Compound; Case; Functional; Result
the first intermediate in the aqueous cleavage of the Si-N bond of Si(CH3)2(NH2)-NHSiH3 (a cluster model of SiCN) by water (helped by H3PO4); "3 further explicit waters, etchant at 1 mol/L, associative path; at this point: adduct"; ωB97M-V/SMD//B3LYP-D4; "Wiberg bond index of the Si–N bond to the leaving group 0.75; IAO atomic charge at the Si centre 1.56 e; IAO partial charge of the leaving nitrogen atom -1.14 e; Wiberg bond order of the new Si–O bond 0.37"
first intermediate in the aqueous cleavage of the Si-N bond of Si(NH2)3-N(SiH3)2 (a cluster model of silicon nitride) by water (helped by ethylenediamine); "3 further explicit waters, etchant at 1 mol/L, associative path; at this point: adduct"; ωB97M-V/SMD//B3LYP-D4; "Wiberg bond index of the Si–N bond to the leaving group 0.64; IAO atomic charge at the Si centre 1.69 e; IAO partial charge of the leaving nitrogen atom -1.32 e; Wiberg bond order of the new Si–O bond 0.47"
second transition state in the aqueous cleavage of the Si-N bond of Si(NH2)F2-NH2 (a cluster model of silicon nitride) by HF with H3O⁺; "3 further explicit waters, etchant at 1 mol/L, its parts already together, associative path; at this point: H transfer"; ωB97M-V/SMD//B3LYP-D4; "Wiberg bond index of the Si–N bond to the leaving group 0.48; IAO atomic charge at the Si centre 2.01 e; IAO partial charge of the leaving nitrogen atom -0.79 e"
the third transition state in the aqueous cleavage of the Si-N bond of Si(NH2)3-NH2 (a cluster model of silicon nitride) by NH2O⁻; "3 further explicit waters, etchant at 1 mol/L, associative path; at this point: Si-N breaks"; ωB97M-V/SMD//B3LYP-D4; "Wiberg bond index of the Si–N bond to the leaving group 0.12; IAO atomic charge at the Si centre 1.77 e; IAO partial charge of the leaving nitrogen atom -0.85 e"
the first transition state in the aqueous cleavage of the Si-N bond of Si(NHSiH3)2F-NHSiH3 (a cluster model of silicon nitride) by F⁻ with NH4⁺; "3 further explicit waters, etchant at 1 mol/L, its parts already together, associative path; at this point: Si-F forms"; ωB97M-V/SMD//B3LYP-D4; "Wiberg bond index of the Si–N bond to the leaving group 0.79; IAO atomic charge at the Si centre 1.83 e; IAO partial charge of the leaving nitrogen atom -1.19 e; Si-F Wiberg bond order (forming bond) 0.08"
first intermediate in the aqueous cleavage of the Si-N bond of SiF3-N(SiH3)2 (a cluster model of silicon nitride) by HF2⁻ with NH4⁺; "3 further explicit waters, etchant at 1 mol/L, its parts already together, associative path; at this point: adduct"; ωB97M-V/SMD//B3LYP-D4; "Wiberg bond index of the Si–N bond to the leaving group 0.76; IAO atomic charge at the Si centre 1.98 e; IAO partial charge of the leaving nitrogen atom -1.33 e"
third intermediate in the aqueous cleavage of the Si-N bond of Si(NHSiH3)2F-NHSiH3 (a cluster model of silicon nitride) by acid hydrolysis with H3O⁺; "3 further explicit waters, etchant at 1 mol/L, associative path; at this point: adduct"; ωB97M-V/SMD//B3LYP-D4; "Wiberg bond index of the Si–N bond to the leaving group 0.44; IAO atomic charge at the Si centre 1.81 e; IAO partial charge of the leaving nitrogen atom -0.94 e; Wiberg bond order of the new Si–O bond 0.74"
third transition state in the aqueous cleavage of the Si-N bond of Si(NHSiH3)2(NH2)-NH2 (a cluster model of silicon nitride) by F⁻; "3 further explicit waters, etchant at 1 mol/L, associative path; at this point: Si-N breaks"; ωB97M-V/SMD//B3LYP-D4; "Wiberg bond index of the Si–N bond to the leaving group 0.14; IAO atomic charge at the Si centre 1.81 e; IAO partial charge of the leaving nitrogen atom -0.84 e"
fifth transition state in the aqueous cleavage of the Si-N bond of Si(NH2)3-N(SiH3)2 (a cluster model of silicon nitride) by water (helped by H3PO4); "3 further explicit waters, etchant at 1 mol/L, associative path; at this point: H transfer"; ωB97M-V/SMD//B3LYP-D4; "Wiberg bond index of the Si–N bond to the leaving group 0.53; IAO atomic charge at the Si centre 1.71 e; IAO partial charge of the leaving nitrogen atom -1.21 e"
fifth transition state in the aqueous cleavage of the Si-N bond of Si(OH)3-N(SiH3)2 (a cluster model of silicon nitride) by HF with H3PO4; "3 further explicit waters, etchant at 1 mol/L, its parts already together, associative path; at this point: Si-N breaks"; ωB97M-V/SMD//B3LYP-D4; "Wiberg bond index of the Si–N bond to the leaving group 0.22; IAO atomic charge at the Si centre 1.94 e; IAO partial charge of the leaving nitrogen atom -1.14 e"
third transition state of H3PO4-aided water attack on the silicon nitride model cluster SiF3-N(SiH3)2 in aqueous solution (Si–N cleavage pathway); "3 further explicit waters, etchant at 1 mol/L, associative path; at this point: H transfer"; ωB97M-V/SMD//B3LYP-D4; "Wiberg bond index of the Si–N bond to the leaving group 0.59; IAO atomic charge at the Si centre 1.97 e; IAO partial charge of the leaving nitrogen atom -1.22 e"
the second intermediate in the aqueous cleavage of the Si-N bond of Si(OH)3-NHCH3 (a cluster model of SiCN) by F⁻; "3 further explicit waters, etchant at 1 mol/L, associative path; at this point: adduct"; ωB97M-V/SMD//B3LYP-D4; "Wiberg bond index of the Si–N bond to the leaving group 0.42; IAO atomic charge at the Si centre 1.88 e; IAO partial charge of the leaving nitrogen atom -0.63 e; Wiberg bond order of the new Si–F bond 0.49"